{"compound": "Sn2In2Au", "space_group": "Fmm2", "method": "r2SCAN", "remark": "doubtful: it includes the strain energy of another functional's geometry", "energy of formation [eV/atom]": 0.05}
{"compound": "B2 PtAl", "space_group": "Pm-3m", "method": "MACE-MPA-0 (machine-learned potential)", "volume [Å³/atom]": 14.6}
{"compound": "NbC", "space_group": "I4/mmm", "system": "under +1.6% of biaxial strain in the (001) plane", "method": "rSCAN", "density of states within about 0.4 eV of the Fermi level [states/eV per atom]": 0.362}
{"compound": "HfSn2GeO8", "space_group": "P2/m", "method": "PBEsol", "volume [Å³/atom]": 11.5}
{"compound": "ZnCdSSe", "space_group": "P3m1", "system": "Se_S^{0}, supercell size: 36 atoms, reference: pure elements", "method": "PBE", "defect formation energy [eV]": 0.02}
{"compound": "CoRu (001)", "space_group": "P2/m", "system": "slab thickness = 6.4 Å", "method": "PBE", "work function [eV]": 4.97}
{"compound": "ZnHgCdS3", "space_group": "Cm", "method": "PET-OMat-S (machine-learned potential)", "energy of formation [eV/atom]": -0.52}
{"compound": "MgSnN2 (magnesium tin nitride)", "space_group": "P3m1", "method": "LAK", "mean electron mass [m_e]": 0.12}
{"compound": "CoMgO2 (100)", "space_group": "Pmn2_1", "system": "slab thickness = 8.2 Å", "method": "r2SCAN", "remark": "not the ground state", "net moment [μB/atom]": 0.75}
{"compound": "GaAlAsBi", "space_group": "R3m", "system": "Zn_Ga, substitution level 1/7", "method": "LDA", "substitution energy [eV]": 0.20}
{"compound": "tungstenite (tungsten disulfide)", "space_group": "P6_3/mmc", "system": "V_S^{0}, in-plane strain: +2.4% biaxial, plane: (0001), cell size: 24 atoms, μ_W at the W-rich limit", "method": "PBE", "remark": "doubtful: it includes the strain energy of another functional's geometry", "defect formation energy [eV]": 2.00}
{"compound": "ZnHgCdSe3 (11-20)", "space_group": "P3m1", "system": "slab thickness = 10.5 Å", "method": "PW91", "calculated smallest direct gap [eV]": 1.021}